Simulation summary

Q: What does PBEsol ΔSCF on HSE06 geometries give for a Si atom (bonded to 3 O at 1.64 to 1.65 Å and 1 Si at 2.36 Å; 1.3 Å from the defect's centre; 1.0 Å into the amorphous SiO2 from the interface) at a regular Si-Si bond with added F (charge -1; 0.3 Å into the amorphous SiO2 from the interface) in a stack of SiO2-on-silicon system with (001) substrate orientation (remark: atoms' shifts narrowly missed their lab check; one small model of the interface; the passivant doesn't stay bonded at the defect; the frozen core made Si's shifts 12% too large in test molecules)?
A: The Si 2p core-level shift relative to the same atom in the defect-free structure is -0.43 eV, the Si 2p initial-state shift referenced to the same atom without the defect is -0.42 eV and the ΔEB^final(Si 2p), screening term only, vs. the same atom without the defect is -0.01 eV.